Relaxed structures from a DFT study of the reaction Cl* + H* → HCl(g) (recombinative desorption) at facing atoms of two dimer rows (Ge-Cl and Sn-H) on otherwise clean Ge(001)-2×1

They can include metastable forms and reference structures, such as a clean host or a free molecule. Learned potentials proposed many of the starting structures, and made any amorphous part.

A slab (ClGe111H33Sn), relaxed in r2SCAN+rVV10 with the first 64 atoms held:
146
Lattice="16.001 0 0 0 16.001 0 0 0 25" pbc="T T F"
H 2 0.829 6
H 6 0.829 6
H 10.001 0.829 6
H 14.001 0.829 6
H 2 3.171 6
H 6 3.171 6
H 10.001 3.171 6
H 14.001 3.171 6
H 2 4.829 6
H 6 4.829 6
H 10.001 4.829 6
H 14.001 4.829 6
H 2 7.171 6
H 6 7.171 6
H 10.001 7.171 6
H 14.001 7.171 6
H 2 8.83 6
H 6 8.83 6
H 10.001 8.83 6
H 14.001 8.83 6
H 2 11.172 6
H 6 11.172 6
H 10.001 11.172 6
H 14.001 11.172 6
H 2 12.83 6
H 6 12.83 6
H 10.001 12.83 6
H 14.001 12.83 6
H 2 15.172 6
H 6 15.172 6
H 10.001 15.172 6
H 14.001 15.172 6
Ge 2 2 7
Ge 6 2 7
Ge 10.001 2 7
Ge 14.001 2 7
Ge 2 6 7
Ge 6 6 7
Ge 10.001 6 7
Ge 14.001 6 7
Ge 2 10.001 7
Ge 6 10.001 7
Ge 10.001 10.001 7
Ge 14.001 10.001 7
Ge 2 14.001 7
Ge 6 14.001 7
Ge 10.001 14.001 7
Ge 14.001 14.001 7
Ge 0 2 8.414
Ge 4 2 8.414
Ge 8.001 2 8.414
Ge 12.001 2 8.414
Ge 0 6 8.414
Ge 4 6 8.414
Ge 8.001 6 8.414
Ge 12.001 6 8.414
Ge 0 10.001 8.414
Ge 4 10.001 8.414
Ge 8.001 10.001 8.414
Ge 12.001 10.001 8.414
Ge 0 14.001 8.414
Ge 4 14.001 8.414
Ge 8.001 14.001 8.414
Ge 12.001 14.001 8.414
Ge 4.007 0 9.82
Ge 7.932 0 9.824
Ge 12.019 0 9.832
Ge 15.941 0 9.819
Ge 4.04 3.998 9.821
Ge 7.974 4.003 9.827
Ge 12.071 4 9.824
Ge 15.999 3.997 9.817
Ge 3.998 8 9.828
Ge 7.926 8.001 9.827
Ge 12.037 8 9.824
Ge 15.961 8.001 9.83
Ge 4.04 12.002 9.821
Ge 7.975 11.999 9.827
Ge 12.07 12 9.824
Ge 15.999 12.005 9.817
Ge 1.967 0 11.142
Ge 9.962 0 11.148
Ge 10.033 3.995 11.137
Ge 9.978 8 11.12
Ge 10.033 12.005 11.138
Ge 2.019 4.019 11.164
Ge 1.976 8.001 11.184
Ge 2.019 11.984 11.164
Ge 5.966 0 11.324
Ge 13.98 0 11.331
Ge 6.009 3.994 11.317
Ge 14.046 3.991 11.314
Ge 5.958 8 11.334
Ge 13.993 8.001 11.332
Ge 6.009 12.007 11.317
Ge 14.045 12.01 11.314
Ge 1.996 1.998 12.522
Ge 10.006 2.006 12.544
Ge 10.007 6.013 12.519
Ge 10.009 9.985 12.522
Ge 1.996 14.004 12.525
Ge 10.006 13.995 12.545
Ge 2.037 5.996 12.57
Ge 2.036 10.005 12.569
Ge 5.973 1.998 12.784
Ge 14.035 2.001 12.788
Ge 5.91 5.983 12.778
Ge 14.076 5.983 12.773
Ge 5.909 10.018 12.779
Ge 14.076 10.018 12.775
Ge 5.974 14.002 12.783
Ge 14.035 14.001 12.787
Ge 8.031 5.97 14.047
Ge 8.03 10.026 14.047
Ge 8.064 1.848 14.122
Ge 0.11 1.878 14.139
Ge 3.896 2.12 14.127
Ge 11.94 2.122 14.118
Ge 11.97 5.827 14.071
Ge 11.971 10.186 14.075
Ge 3.899 13.883 14.129
Ge 11.941 13.891 14.117
Ge 0.109 14.121 14.141
Ge 8.064 14.149 14.121
Ge 3.877 5.88 14.174
Ge 0.119 6.155 14.164
Ge 0.12 9.844 14.163
Ge 3.875 10.123 14.173
Ge 3.004 0 14.902
Ge 11.022 0.006 14.912
Ge 9.023 3.929 14.94
Ge 1.02 4.011 14.912
Ge 11.288 8.005 14.885
Ge 1.02 11.988 14.913
Ge 9.022 12.067 14.938
Ge 8.801 7.998 15.197
Sn 3.169 8.001 15.565
Ge 3.398 3.974 15.734
Ge 11.424 3.999 15.737
Ge 3.398 12.028 15.735
Ge 11.424 12.013 15.736
Ge 8.629 15.999 15.738
Ge 0.62 -0.001 15.751
Ge 0.421 8 15.853
H 3.975 8.004 17.094
Cl 8.357 7.998 17.336

A slab (ClGe111H33Sn), relaxed in r2SCAN+rVV10 with the first 64 atoms held:
146
Lattice="16.001 0 0 0 16.001 0 0 0 25" pbc="T T F"
H 2 0.829 6
H 6 0.829 6
H 10.001 0.829 6
H 14.001 0.829 6
H 2 3.171 6
H 6 3.171 6
H 10.001 3.171 6
H 14.001 3.171 6
H 2 4.829 6
H 6 4.829 6
H 10.001 4.829 6
H 14.001 4.829 6
H 2 7.171 6
H 6 7.171 6
H 10.001 7.171 6
H 14.001 7.171 6
H 2 8.83 6
H 6 8.83 6
H 10.001 8.83 6
H 14.001 8.83 6
H 2 11.172 6
H 6 11.172 6
H 10.001 11.172 6
H 14.001 11.172 6
H 2 12.83 6
H 6 12.83 6
H 10.001 12.83 6
H 14.001 12.83 6
H 2 15.172 6
H 6 15.172 6
H 10.001 15.172 6
H 14.001 15.172 6
Ge 2 2 7
Ge 6 2 7
Ge 10.001 2 7
Ge 14.001 2 7
Ge 2 6 7
Ge 6 6 7
Ge 10.001 6 7
Ge 14.001 6 7
Ge 2 10.001 7
Ge 6 10.001 7
Ge 10.001 10.001 7
Ge 14.001 10.001 7
Ge 2 14.001 7
Ge 6 14.001 7
Ge 10.001 14.001 7
Ge 14.001 14.001 7
Ge 0 2 8.414
Ge 4 2 8.414
Ge 8.001 2 8.414
Ge 12.001 2 8.414
Ge 0 6 8.414
Ge 4 6 8.414
Ge 8.001 6 8.414
Ge 12.001 6 8.414
Ge 0 10.001 8.414
Ge 4 10.001 8.414
Ge 8.001 10.001 8.414
Ge 12.001 10.001 8.414
Ge 0 14.001 8.414
Ge 4 14.001 8.414
Ge 8.001 14.001 8.414
Ge 12.001 14.001 8.414
Ge 4.074 0 9.825
Ge 7.997 0 9.819
Ge 12.06 0 9.82
Ge 15.984 0 9.832
Ge 4.02 4.003 9.831
Ge 7.958 3.996 9.818
Ge 12.004 3.995 9.815
Ge 15.933 4.002 9.828
Ge 4.067 8 9.826
Ge 7.995 8.001 9.826
Ge 12.048 8 9.822
Ge 15.969 8.001 9.826
Ge 4.02 11.998 9.831
Ge 7.959 12.005 9.818
Ge 12.005 12.006 9.815
Ge 15.933 12 9.828
Ge 2.042 0.002 11.144
Ge 10.034 0.001 11.146
Ge 2.021 8.003 11.132
Ge 1.964 4.01 11.154
Ge 9.98 4.007 11.156
Ge 10.03 8.001 11.161
Ge 1.965 11.995 11.153
Ge 9.981 11.992 11.156
Ge 6.043 0 11.325
Ge 14.022 0 11.332
Ge 5.993 3.991 11.312
Ge 13.955 3.992 11.317
Ge 6.032 8 11.331
Ge 14.011 8 11.329
Ge 5.993 12.01 11.313
Ge 13.954 12.008 11.317
Ge 1.997 2.007 12.545
Ge 10.003 1.998 12.533
Ge 2.002 6.028 12.546
Ge 9.978 5.997 12.539
Ge 2.003 9.978 12.543
Ge 9.978 10.005 12.542
Ge 1.997 13.998 12.543
Ge 10.003 14.003 12.529
Ge 6.031 1.998 12.784
Ge 13.969 1.999 12.789
Ge 6.089 5.979 12.768
Ge 13.93 5.986 12.774
Ge 6.088 10.021 12.768
Ge 13.931 10.014 12.772
Ge 6.031 14.002 12.786
Ge 13.969 14 12.79
Ge 3.944 1.822 14.122
Ge 11.895 1.877 14.146
Ge 0.063 2.104 14.118
Ge 8.102 2.138 14.141
Ge 0.023 5.821 14.086
Ge 3.986 5.927 14.054
Ge 8.14 5.918 14.143
Ge 11.871 6.156 14.149
Ge 3.986 10.075 14.054
Ge 8.138 10.081 14.144
Ge 0.026 10.163 14.081
Ge 0.063 13.881 14.119
Ge 8.105 13.861 14.139
Ge 11.892 14.123 14.143
Ge 3.943 14.178 14.122
Ge 11.873 9.843 14.15
Ge 8.989 -0.001 14.918
Ge 2.987 3.892 14.919
Ge 10.982 4.013 14.908
Ge 0.66 7.992 14.946
Ge 10.982 11.986 14.907
Ge 2.986 12.108 14.92
Ge 0.982 15.993 14.922
Ge 8.822 7.999 15.284
Sn 3.282 8.001 15.492
Ge 3.378 0 15.75
Ge 0.591 3.981 15.728
Ge 8.605 4.021 15.742
Ge 0.59 12.005 15.728
Ge 8.606 11.979 15.742
Ge 11.377 -0.001 15.753
Ge 11.365 8 15.814
H 3.684 8.002 17.158
Cl 7.76 7.997 17.23

A slab (ClGe111H35Sn), relaxed in r2SCAN+rVV10 with the first 64 atoms held:
148
Lattice="16.001 0 0 0 16.001 0 0 0 25" pbc="T T F"
H 2 0.829 6
H 6 0.829 6
H 10.001 0.829 6
H 14.001 0.829 6
H 2 3.171 6
H 6 3.171 6
H 10.001 3.171 6
H 14.001 3.171 6
H 2 4.829 6
H 6 4.829 6
H 10.001 4.829 6
H 14.001 4.829 6
H 2 7.171 6
H 6 7.171 6
H 10.001 7.171 6
H 14.001 7.171 6
H 2 8.83 6
H 6 8.83 6
H 10.001 8.83 6
H 14.001 8.83 6
H 2 11.172 6
H 6 11.172 6
H 10.001 11.172 6
H 14.001 11.172 6
H 2 12.83 6
H 6 12.83 6
H 10.001 12.83 6
H 14.001 12.83 6
H 2 15.172 6
H 6 15.172 6
H 10.001 15.172 6
H 14.001 15.172 6
Ge 2 2 7
Ge 6 2 7
Ge 10.001 2 7
Ge 14.001 2 7
Ge 2 6 7
Ge 6 6 7
Ge 10.001 6 7
Ge 14.001 6 7
Ge 2 10.001 7
Ge 6 10.001 7
Ge 10.001 10.001 7
Ge 14.001 10.001 7
Ge 2 14.001 7
Ge 6 14.001 7
Ge 10.001 14.001 7
Ge 14.001 14.001 7
Ge 0 2 8.414
Ge 4 2 8.414
Ge 8.001 2 8.414
Ge 12.001 2 8.414
Ge 0 6 8.414
Ge 4 6 8.414
Ge 8.001 6 8.414
Ge 12.001 6 8.414
Ge 0 10.001 8.414
Ge 4 10.001 8.414
Ge 8.001 10.001 8.414
Ge 12.001 10.001 8.414
Ge 0 14.001 8.414
Ge 4 14.001 8.414
Ge 8.001 14.001 8.414
Ge 12.001 14.001 8.414
Ge 4.067 0 9.824
Ge 7.992 0 9.827
Ge 12.063 0 9.825
Ge 15.989 0 9.829
Ge 4.012 3.997 9.823
Ge 7.948 3.997 9.82
Ge 12.017 3.996 9.819
Ge 15.949 3.998 9.824
Ge 4.048 8 9.825
Ge 7.977 8.001 9.825
Ge 12.051 8 9.824
Ge 15.981 8.001 9.825
Ge 4.012 12.003 9.823
Ge 7.948 12.005 9.82
Ge 12.018 12.004 9.819
Ge 15.948 12.004 9.824
Ge 9.979 4 11.142
Ge 10.019 8.001 11.146
Ge 9.981 11.998 11.141
Ge 2.039 0.001 11.15
Ge 10.037 -0.001 11.155
Ge 1.975 4.014 11.156
Ge 2.019 8.001 11.152
Ge 1.975 11.987 11.155
Ge 6.033 0 11.331
Ge 14.027 0 11.334
Ge 5.977 3.991 11.313
Ge 13.974 3.996 11.318
Ge 6.014 8.001 11.33
Ge 14.016 8.001 11.327
Ge 5.977 12.011 11.313
Ge 13.974 12.006 11.318
Ge 1.994 2.006 12.541
Ge 9.994 2.004 12.543
Ge 1.961 6.008 12.537
Ge 9.964 5.993 12.517
Ge 1.96 9.994 12.539
Ge 9.964 10.007 12.518
Ge 1.995 13.997 12.538
Ge 9.995 13.994 12.539
Ge 6 2.001 12.789
Ge 13.994 2.004 12.791
Ge 6.027 5.981 12.771
Ge 14.024 5.988 12.778
Ge 6.027 10.021 12.77
Ge 14.023 10.014 12.777
Ge 6.001 14.001 12.791
Ge 13.994 13.998 12.792
Ge 3.919 1.833 14.137
Ge 11.911 1.864 14.14
Ge 0.076 2.126 14.134
Ge 8.079 2.133 14.14
Ge 0.098 5.903 14.128
Ge 8.107 5.872 14.116
Ge 3.922 5.962 14.064
Ge 11.909 6.021 14.067
Ge 3.923 10.041 14.065
Ge 11.908 9.982 14.067
Ge 0.097 10.096 14.128
Ge 8.105 10.131 14.117
Ge 0.078 13.873 14.132
Ge 8.083 13.868 14.138
Ge 11.909 14.141 14.137
Ge 3.918 14.168 14.135
Ge 0.981 -0.001 14.92
Ge 8.981 0.001 14.919
Ge 2.953 3.91 14.921
Ge 10.95 3.955 14.945
Ge 10.951 12.048 14.946
Ge 2.953 12.092 14.922
Ge 8.672 8.001 15.221
Ge 0.514 8 15.337
Ge 11.178 8.002 15.324
Sn 3.172 8.001 15.547
Ge 11.372 0.001 15.75
Ge 0.573 4.01 15.738
Ge 0.572 11.991 15.738
Ge 3.374 0 15.757
Ge 8.568 4.011 15.762
Ge 8.567 11.992 15.764
H 15.899 8 16.749
H 11.71 8.002 16.765
H 3.857 8.001 17.122
Cl 7.956 7.999 17.298

A slab (ClGe111H33Sn), relaxed in r2SCAN+rVV10 with the first 64 atoms held:
146
Lattice="16.001 0 0 0 16.001 0 0 0 25" pbc="T T F"
H 2 0.829 6
H 6 0.829 6
H 10.001 0.829 6
H 14.001 0.829 6
H 2 3.171 6
H 6 3.171 6
H 10.001 3.171 6
H 14.001 3.171 6
H 2 4.829 6
H 6 4.829 6
H 10.001 4.829 6
H 14.001 4.829 6
H 2 7.171 6
H 6 7.171 6
H 10.001 7.171 6
H 14.001 7.171 6
H 2 8.83 6
H 6 8.83 6
H 10.001 8.83 6
H 14.001 8.83 6
H 2 11.172 6
H 6 11.172 6
H 10.001 11.172 6
H 14.001 11.172 6
H 2 12.83 6
H 6 12.83 6
H 10.001 12.83 6
H 14.001 12.83 6
H 2 15.172 6
H 6 15.172 6
H 10.001 15.172 6
H 14.001 15.172 6
Ge 2 2 7
Ge 6 2 7
Ge 10.001 2 7
Ge 14.001 2 7
Ge 2 6 7
Ge 6 6 7
Ge 10.001 6 7
Ge 14.001 6 7
Ge 2 10.001 7
Ge 6 10.001 7
Ge 10.001 10.001 7
Ge 14.001 10.001 7
Ge 2 14.001 7
Ge 6 14.001 7
Ge 10.001 14.001 7
Ge 14.001 14.001 7
Ge 0 2 8.414
Ge 4 2 8.414
Ge 8.001 2 8.414
Ge 12.001 2 8.414
Ge 0 6 8.414
Ge 4 6 8.414
Ge 8.001 6 8.414
Ge 12.001 6 8.414
Ge 0 10.001 8.414
Ge 4 10.001 8.414
Ge 8.001 10.001 8.414
Ge 12.001 10.001 8.414
Ge 0 14.001 8.414
Ge 4 14.001 8.414
Ge 8.001 14.001 8.414
Ge 12.001 14.001 8.414
Ge 4.067 0 9.822
Ge 7.991 0 9.827
Ge 12.064 0 9.823
Ge 15.989 0 9.827
Ge 4.01 3.998 9.823
Ge 7.948 3.998 9.82
Ge 12.016 3.997 9.82
Ge 15.951 3.999 9.826
Ge 4.047 8 9.828
Ge 7.975 8.001 9.826
Ge 12.051 8 9.825
Ge 15.981 8.001 9.826
Ge 4.011 12.003 9.823
Ge 7.948 12.004 9.82
Ge 12.017 12.004 9.819
Ge 15.951 12.003 9.825
Ge 2.037 0.001 11.145
Ge 9.98 4 11.147
Ge 10.018 7.999 11.147
Ge 9.981 11.997 11.145
Ge 10.036 -0.001 11.151
Ge 1.974 4.015 11.162
Ge 2.017 8.002 11.158
Ge 1.974 11.987 11.162
Ge 6.032 0 11.33
Ge 14.028 0.001 11.33
Ge 5.975 3.988 11.31
Ge 13.974 3.993 11.316
Ge 6.012 8.001 11.334
Ge 14.018 8.001 11.328
Ge 5.975 12.014 11.31
Ge 13.974 12.009 11.316
Ge 1.996 2.002 12.538
Ge 9.995 2.001 12.54
Ge 9.953 6 12.527
Ge 9.953 9.998 12.527
Ge 1.995 14.001 12.535
Ge 9.995 13.996 12.536
Ge 1.969 6.015 12.551
Ge 1.969 9.988 12.552
Ge 5.999 2 12.789
Ge 13.994 2.001 12.788
Ge 6.022 5.975 12.769
Ge 14.025 5.988 12.775
Ge 6.022 10.027 12.768
Ge 14.024 10.015 12.774
Ge 5.999 14.002 12.79
Ge 13.994 14.001 12.789
Ge 3.917 1.83 14.135
Ge 11.912 1.863 14.135
Ge 0.077 2.123 14.128
Ge 8.08 2.134 14.136
Ge 0.088 5.902 14.135
Ge 8.093 5.866 14.119
Ge 3.931 5.961 14.079
Ge 11.919 6.035 14.073
Ge 3.932 10.039 14.081
Ge 11.918 9.971 14.072
Ge 0.086 10.098 14.135
Ge 8.092 10.137 14.119
Ge 0.078 13.878 14.127
Ge 8.083 13.869 14.133
Ge 11.91 14.143 14.133
Ge 3.915 14.17 14.133
Ge 0.981 0 14.922
Ge 8.981 0.002 14.913
Ge 2.952 3.908 14.915
Ge 10.961 3.961 14.932
Ge 10.959 12.046 14.931
Ge 2.952 12.092 14.916
Ge 8.644 8.001 15.217
Ge 0.485 8 15.37
Ge 11.179 8.003 15.36
Sn 3.159 8 15.556
Ge 11.371 0.002 15.746
Ge 0.574 4.002 15.731
Ge 0.572 11.999 15.731
Ge 3.373 -0.001 15.76
Ge 8.576 4.008 15.759
Ge 8.576 11.996 15.759
H 3.868 8 17.121
Cl 7.887 7.998 17.279
